| compound | space group | system | experimental value | method | result |
|---|---|---|---|---|---|
| Ga2Mg6Ni | P-62m, hexagonal | - | - | DFT-PBE | mass density 3.32 g/cm³; signed distance to the hull of all other phases (positive above) 29 meV/atom; energy of cohesion 2.26 eV per atom; electronic DOS g(EF) 0.41 per eV per atom |
| CrB-type SrGe | Cmcm | - | - | DFT-PBEsol | net magnetic moment μ 0.00 μB per atom |
| Li3Pd4Pb | Cmmm | - | - | DFT (r2SCAN) | mass density 9.09 g/cm³; signed distance to the hull of all other phases (positive above) -8 meV/atom; energy of cohesion 3.43 eV per atom; electronic DOS g(EF) 0.22 per eV per atom |
| Ba6ClF2N3 | P-3m1, trigonal | - | - | r2SCAN+rVV10 | mass density 5.41 g/cm³; signed distance to the hull of all other phases (positive above) 2 meV/atom; energy of cohesion 4.47 eV per atom |
| BiBr3SeZn | P3m1, trigonal | - | - | r2SCAN+rVV10 | me* 0.27 mₑ |
| HgIn2O4 | Fd-3m | - | - | DFT (r2SCAN) | mass density 8.21 g/cm³; signed distance to the hull of all other phases (positive above) 23 meV/atom; energy of cohesion 3.79 eV per atom |
| AsPdS | Pca21, orthorhombic | wavelength: 633, thickness: 10 | - | PBEsol, from the optical spectrum | conduction-electron plasma energy 3.64 eV |
| KAuF6 | R-3 | - | - | DFT (r2SCAN) | dn_avg/dP 30.35 10⁻³ per GPa; stress-optical constant C_max 12.4 per TPa; highest AO figure of merit for longitudinal acoustic waves 23.45 10⁻¹⁵ s³/kg |
| alpha-AgSbS2 | C2/c | - | band gap 1.7 eV (miargyrite), density 5.2 g/cm³ (miargyrite) | hybrid DFT (HSE06) | calculated smallest direct gap 2.42 eV; mass density 4.90 g/cm³; signed distance to the hull of all other phases (positive above) -19 meV/atom |
| Pd3AuH | Pm-3m | - | - | DFT (r2SCAN) | heat of formation -0.09 eV per atom |
| H6K4Pt | R-3m, rhombohedral | - | - | DFT (r2SCAN) | heat of formation -0.35 eV per atom |
| CsI2Tl | P4/mmm, tetragonal | - | - | r2SCAN+rVV10 | heat of formation -1.23 eV per atom |
| AlC2Mo2Sc | P63/mmc, hexagonal | - | - | DFT (r2SCAN) | solar absorptance of a flat surface 49 %; plasmonic quality factor −ε1/ε2 at 633 nm 0.00; 633 nm reflectivity 45 %; ΔR between polarizations at 633 nm 8 points; principal plasma energy ratio ħω_p,mid/ħω_p,max 1 |
| Cl6Cs2RbY | Fm-3m, cubic | - | - | r2SCAN+rVV10 | lowest optical phonon frequency ω_opt(Γ) -51 cm⁻¹; highest zone-centre vibrational frequency including the LO shift 313 cm⁻¹ |
| LaH2Se2Cl | P21/m | - | - | DFT (r2SCAN) | mass density 4.28 g/cm³; signed distance to the hull of all other phases (positive above) 12 meV/atom; energy of cohesion 3.78 eV per atom |
| Cl4SrTl2 | I4/mmm, tetragonal | - | - | hybrid DFT (HSE06) | calculated band-gap energy 4.15 eV |